Simulation summary

* Sn<sub>4</sub>S<sub>5</sub>TeSe<sub>2</sub>, 2D sheet: DFT-PBEsol (remark: doubtful: it includes the strain energy of another functional's geometry) mixing enthalpy ΔH<sub>mix</sub> with respect to Sn<sub>4</sub>S<sub>5</sub>Se<sub>3</sub> and Sn<sub>4</sub>S<sub>5</sub>Te<sub>3</sub> in the same 2D structure 1.245 meV atom⁻¹